Simulation summary

When the Ca-Ni-Pb compound CaNiPb3 (Pm-3m, cubic) is calculated with r²SCAN, the D_calc is 8.61 g/cm^3, the decomposition energy (negative if stable) is 246 meV atom⁻¹, the cohesive energy is 3.12 eV per atom and the DOS at the Fermi level is 0.28 per eV per atom.
We ran r²SCAN on AcTaO4 (actinium tantalum oxide) (Cmc2_1, orthorhombic) and found that its magnetic moment per atom is 0.00 Bohr magnetons per atom.